monoclinic AlIn$_{5}$P$_{3}$As$_{3}$ (No. 8) by PW91 (remark: doubtful: it includes the strain energy of another functional's geometry) → formation energy -0.30 eV per atom
orthorhombic NaNO$_{2}$ (010) (No. 44), 10.8 Å film by PBE0@PBE → ionization energy 7.96 eV
trigonal Si$_{2}$CGe (11$\bar{2}$0) (No. 156), 8.7 Å film by LDA → work function 4.55 eV
GaSb (110), 10.8 Å film by PW91 (remark: doubtful: it includes the strain energy of another functional's geometry) → surface energy 0.46 J/m²
monoclinic KCrAs$_{2}$S$_{7}$ (No. 5), tellurium substitutional on sulfur (site 1 of 4), 1 in 21 by r2SCAN+rVV10 → calculated widest gap near the Fermi level 1.079 eV, calculated gap between filled and empty levels 1.079 eV
tetragonal MnFeNi$_{2}$ (No. 119) by PBE → magnetic moment 1.84 μB per atom
WZrSb2Cl2 (P-6m2) by AM05 → density of states within about 0.4 eV of the Fermi level 0.444 states/eV per atom
hexagonal ordered In$_{0.5}$Ga$_{0.5}$Se (No. 187), lead substitutional on indium, 1 in 8 by PET-OMat-S+D3(BJ) (machine-learned potential) → substitution energy 1.12 eV
rock-salt AlAs (001) (No. 225), 13.1 Å film by WC (remark: doubtful) → density of states at the Fermi level 0.373 states/eV per atom
monoclinic InAl$_{3}$AsBi$_{3}$ (010) (No. 8), 11.1 Å film by PBEsol → surface energy 0.40 J/m²
NiP$_{2}$, film with its surfaces parallel to the (001) planes, about 14 Å thick by r²SCAN → electron affinity 4.97 eV
orthorhombic ordered Hf$_{0.5}$Zr$_{0.5}$O$_{2}$ (No. 59) by PBE → calculated band gap 4.22 eV